Computed values

Bi4VTe7 (space group P-3m1, trigonal) by r2SCAN+rVV10 => elastic constant C11 75.2 GPa, elastic constant C12 20.8 GPa, elastic constant C13 19.4 GPa, elastic constant C33 35.3 GPa, elastic constant C44 20.0 GPa, elastic constant C14 9.6 GPa
SrPd3In2 (space group P6/mmm, hexagonal) by DFT-r2SCAN => elastic constant C11 136 GPa, elastic constant C12 51.3 GPa, elastic constant C13 70.5 GPa, elastic constant C33 206 GPa, elastic constant C44 44.7 GPa
Cs3Ca2F7 (space group I4/mmm, tetragonal) by DFT-r2SCAN => elastic constant C11 90.3 GPa, elastic constant C12 21.5 GPa, elastic constant C13 22.3 GPa, elastic constant C33 75.4 GPa, elastic constant C44 12.4 GPa, elastic constant C66 20.4 GPa
Tm2S3 (space group R-3c, rhombohedral) by DFT-r2SCAN => elastic constant C11 125 GPa, elastic constant C12 68.8 GPa, elastic constant C13 59.7 GPa, elastic constant C33 115 GPa, elastic constant C44 39.3 GPa, elastic constant C14 -3.3 GPa
K3Bi2(PO4)3 (space group C2/c, monoclinic) by DFT-r2SCAN => elastic constant C46 4.1 GPa
Tb10Mn13C18 (space group I-43m) by DFT-r2SCAN => elastic constant C11 307 GPa, elastic constant C12 61.8 GPa, elastic constant C44 84.7 GPa
cuspidine-type Nd4Ga2O9 by DFT-r2SCAN => elastic constant C46 3.0 GPa
Cu5Si (space group Cmmm, orthorhombic) by DFT-r2SCAN => elastic constant C11 213 GPa, elastic constant C12 159 GPa, elastic constant C13 121 GPa, elastic constant C22 188 GPa, elastic constant C23 159 GPa, elastic constant C33 211 GPa
Ni2B (space group I4/mcm, tetragonal) by DFT-r2SCAN => elastic constant C11 449 GPa, elastic constant C12 230 GPa, elastic constant C13 186 GPa, elastic constant C33 404 GPa, elastic constant C44 97.4 GPa, elastic constant C66 148 GPa
YScNi2Si4 (space group Amm2, orthorhombic) by DFT-r2SCAN => elastic constant C11 234 GPa, elastic constant C12 70.4 GPa, elastic constant C13 124 GPa, elastic constant C22 194 GPa, elastic constant C23 101 GPa, elastic constant C33 211 GPa
Sc6Rh5Ge (space group Immm, orthorhombic) by DFT-r2SCAN => elastic constant C44 53.5 GPa, elastic constant C55 45.2 GPa, elastic constant C66 56.0 GPa
Ca3InN3 (space group P63/m, hexagonal) by DFT-r2SCAN => elastic constant C11 147 GPa, elastic constant C12 49.7 GPa, elastic constant C13 43.6 GPa, elastic constant C33 155 GPa, elastic constant C44 54.7 GPa
Y6TeS12 (space group R-3, rhombohedral) by DFT-r2SCAN => elastic constant C11 105 GPa, elastic constant C12 61.1 GPa, elastic constant C13 50.1 GPa, elastic constant C33 90.5 GPa, elastic constant C44 26.5 GPa, elastic constant C14 -3.2 GPa
Ag6ClF5 (space group C2/m) by DFT-r2SCAN (remark: elastically unstable) => elastic constant C11 61.0 GPa, elastic constant C12 57.0 GPa, elastic constant C13 57.8 GPa, elastic constant C22 88.6 GPa, elastic constant C23 73.4 GPa, elastic constant C33 78.1 GPa
LaRhAuGe2 (space group P4/nmm) by DFT-r2SCAN => elastic constant C11 187 GPa, elastic constant C12 67.2 GPa, elastic constant C13 100 GPa, elastic constant C33 189 GPa, elastic constant C44 51.2 GPa, elastic constant C66 18.1 GPa
MgPdIn2 (space group Cmcm, orthorhombic) by DFT-r2SCAN => elastic constant C11 64.3 GPa, elastic constant C12 71.4 GPa, elastic constant C13 60.3 GPa, elastic constant C22 130 GPa, elastic constant C23 56.2 GPa, elastic constant C33 127 GPa
Fe2Ni6Cu (space group C2/m, monoclinic) by DFT-r2SCAN => elastic constant C11 325 GPa, elastic constant C12 174 GPa, elastic constant C13 124 GPa, elastic constant C22 269 GPa, elastic constant C23 163 GPa, elastic constant C33 321 GPa
Ti4AgZn (space group P4/mmm, tetragonal) by DFT-r2SCAN => elastic constant C11 204 GPa, elastic constant C12 52.4 GPa, elastic constant C13 111 GPa, elastic constant C33 145 GPa, elastic constant C44 101 GPa, elastic constant C66 59.3 GPa
Ge3F8 (space group P21/c, monoclinic) by r2SCAN+rVV10 => elastic constant C11 40.0 GPa, elastic constant C12 13.8 GPa, elastic constant C13 23.1 GPa, elastic constant C22 69.5 GPa, elastic constant C23 22.2 GPa, elastic constant C33 68.3 GPa
TiV2Ga3 (space group Cmmm, orthorhombic) by DFT-r2SCAN => elastic constant C11 170 GPa, elastic constant C12 91.5 GPa, elastic constant C13 82.9 GPa, elastic constant C22 177 GPa, elastic constant C23 93.2 GPa, elastic constant C33 217 GPa
BaCaMgSbP (space group Cmc21, orthorhombic) by r2SCAN+rVV10 => elastic constant C11 90.3 GPa, elastic constant C12 33.9 GPa, elastic constant C13 28.3 GPa, elastic constant C22 61.3 GPa, elastic constant C23 26.5 GPa, elastic constant C33 54.8 GPa
Ca2RhZn6 (space group P-3m1, trigonal) by DFT-r2SCAN => elastic constant C11 107 GPa, elastic constant C12 38.2 GPa, elastic constant C13 62.4 GPa, elastic constant C33 101 GPa, elastic constant C44 34.8 GPa, elastic constant C14 21.3 GPa
CdV2(P2O7)2 (space group P-1, triclinic) by r2SCAN+U => elastic constant C24 -16.8 GPa, elastic constant C25 -42.8 GPa, elastic constant C26 -3.4 GPa, elastic constant C34 -3.6 GPa, elastic constant C35 -14.1 GPa, elastic constant C36 13.1 GPa
Sr3ZnCoO6 (space group C2/c, monoclinic) by r2SCAN+U => elastic constant C46 -15.2 GPa